First-principles data

An In atom (bonded to 5 O; 3.82 Å from the defect) at an O vacancy (charge +2; the missing O was bonded to 2 In and 1 Ga; nearest metals In at 2.4 Å, In at 2.5 Å, Ga at 2.9 Å, Ga at 3.0 Å and Zn at 3.1 Å) in amorphous InGaZnO4 with a low mass density of 5.53 g cm⁻³ was studied in DFT-r2SCAN (remark: such values missed their lab check, which had only other elements; a learned potential made the glass; the sign means little, as η is near 1), where its quadrupole coupling C_Q of ¹¹⁵In equals -188 MHz and its field-gradient asymmetry η equals 0.90.